{"formula": "Pt2Si", "sg": "P31m", "case": "Fe substituting for Pt (11-fold site), 1 in 18", "xc": "rev-vdW-DF2", "electronic density of states near the Fermi level (within about 0.4 eV) [states/eV per atom]": 0.260, "spin polarisation in the vicinity of the Fermi level [%]": -36.19, "total spin moment ms of the cell [μB]": 2.63, "max. atomic spin moment ms [μB]": 2.499}
{"formula": "NiCu8Al3", "sg": "C2, #5", "case": "Au at the Cu position (site 5 of 5), 1 of 32 replaced", "xc": "BEEF-vdW", "electronic density of states near the Fermi level (within about 0.4 eV) [states/eV per atom]": 0.344}